Simulation summary

With r²SCAN, we obtain for Al_Hf substitutional defect in amorphous Hf41Si11N48 (mean over sites) (remark: a learned potential made the glass) a Bader charge of Al of 2.21 e, a Bader volume of Al of 5.9 Å^3, a μ(Al) of 0.0 μ_B and a NN distance around Al of 1.91 Å.
With r²SCAN, we obtain for aluminum at the carbon position in tetragonal CNTi2 in I4_1/amd (an ordered alloy) a Bader charge on Al of -0.04 e, an Al magnetic moment of 0.0 μ_B, an Ω_rel of 11.8 Å^3 and a shortest Al-Ti interatomic distance of 2.33 Å.